First-principles data

According to DFT-r2SCAN, SnRhZr (space group Cm) has a volume per atom of 20.4 A^3/atom. According to r2SCAN+rVV10, AgCuMg2Sb2 (space group I-4c2) has a crystal density of 6.20 g/cm^3, an energy relative to competing phases of 45 meV per atom and a cohesive energy E_c of 3.01 eV/atom. According to DFT-r2SCAN, Pb3BiNiNb3O13 (space group Cc) has a volume per atom of 14.1 A^3/atom. At the DFT-r2SCAN level, HgLu2S4 (space group Fd-3m) shows a formation energy of -1.74 eV/atom. At the r2SCAN+rVV10 level, AuBa2P (space group I4_1/amd) shows a κ_L along the highest-κ direction at 300 K (r2SCAN, BTE) of 1.93 W m⁻¹ K⁻¹. According to r2SCAN+rVV10, Bi2SeS2 (space group R-3m) has a calculated band gap E_g of 1.06 eV. According to DFT-r2SCAN, orthorhombic perovskite NbSrO3 has a crystal density of 5.80 g/cm^3, an energy relative to competing phases of -1 meV per atom, a cohesive energy E_c of 6.45 eV/atom and a DOS at E_F of 0.26 per eV per atom. According to DFT-r2SCAN, NaSi2P3 (space group Cmc21) (temperature: 300) has a c-axis lattice thermal conductivity at 300 K from the Boltzmann transport equation with r2SCAN of 4.79 W m⁻¹ K⁻¹. According to DFT-r2SCAN, the (110) facet of AlMnSi (space group I4mm) (no spin) has a surface energy σ of 2.15 J/m². At the DFT-HSE06 level, Te2O5 (space group P2_12_12) (temperature: 300) shows a HSE06 lattice thermal conductivity κ_lat in the c direction at 300 K from the phonon Boltzmann equation of 5.40 W m⁻¹ K⁻¹. According to r2SCAN0, MgSr2F6 (space group P-3m1) has a volume per atom of 12.3 A^3/atom. At the r2SCAN+U level, Mo6Na3K2CsO12 (space group P-3m1) shows a crystal density of 5.50 g/cm^3 and an energy relative to competing phases of 52 meV per atom. According to DFT-r2SCAN, Zr3B3N (space group R3m) has a formation energy of -1.23 eV/atom. According to r2SCAN+rVV10, ThCe3CaBa3As8 (space group R-3m) has a shear modulus G of 34 GPa and an E of 87 GPa. At the phonons alone in r2SCAN, at 300 K level, Cu2KSe2 (space group I4/mmm) (spin-orbit: if heavy) shows an intrinsic (phonon-limited) resistivity ρ_e-ph at T = 300 K (r²SCAN plus SOC correction, if any) of 46.53 μΩ cm and an electron mean free path λ at 300 K (r2SCAN, with any SOC correction) of 5.4 nm. According to r2SCAN+rVV10, SnGeTe2 (space group Cm) has a formation energy of -0.15 eV/atom. According to r2SCAN+U, Cu2MgO4 (space group I41/a) has a crystal density of 5.33 g/cm^3 and an energy relative to competing phases of 71 meV per atom. At the r2SCAN, without spin-orbit coupling, averaged at 300 K, over all directions level, CrLaS3 (space group Pnma) shows a ⟨m_h*⟩ of 0.91 m₀. According to r2SCAN+rVV10, Rb2CaSnTe4 (space group I-42m) has a crystal density of 4.67 g/cm^3, an energy relative to competing phases of 29 meV per atom and a cohesive energy E_c of 3.26 eV/atom. According to DFT-PBEsol, Sc2Al5Si (space group P4/mmm) has a crystal density of 3.19 g/cm^3, an energy relative to competing phases of 37 meV per atom and a DOS at E_F of 0.39 per eV per atom. According to Boltzmann equation in r2SCAN, Mo5Mn3Mg2N10 (space group R3m) (temperature: 300) has a mean relative phonon linewidth at 300 K (BTE, r2SCAN) of 1.08 % and a fractional contribution of intermode tunnelling to κ_ph at T = 300 K from the phonon Boltzmann equation in r2SCAN of 1.38 %. According to r2SCAN+rVV10, MgKBr3 (space group Pnma) has a K_0 of 24 GPa. At the r2SCAN+U level, VMg3O4 (space group P2/c) shows a formation energy of -2.81 eV/atom. At the DFT-r2SCAN level, MgAl2Si3O10 (space group P-1) shows a net magnetization of 0.00 μB/atom. According to DFT-HSE06, TiSnO4 (space group Cmmm) has a calculated band gap E_g of 3.40 eV. According to r2SCAN+rVV10, CdTe2 (space group Pbca) has a net magnetization of 0.00 μB/atom. According to DFT-HSE06, Zr2SrLi2N4 (space group R-3m) has a calculated minimum direct band gap of 2.44 eV, a crystal density of 5.25 g/cm^3 and an energy relative to competing phases of 10 meV per atom. At the DFT-r2SCAN level, SnCd4As2Se3 (space group I-4m2) shows a volume per atom of 28.6 A^3/atom. According to DFT-r2SCAN, Pt7I2Br12 (space group Cmce) has a net magnetization of 0.00 μB/atom. At the r2SCAN with the gap of HSE06, with independent particles level, SiBS3 (space group Cmc2_1) shows a largest principal refractive index in the long-wavelength limit of 2.80 and a single-oscillator energy E_0 of 5.7 eV. At the linear response in PBEsol level, Be3CoV3B2 (space group P-62m) shows an EPC constant λ of 0.55. At the optB86b-vdW level, GeSbTe3 (space group R3m) shows a net magnetization of 0.00 μB/atom.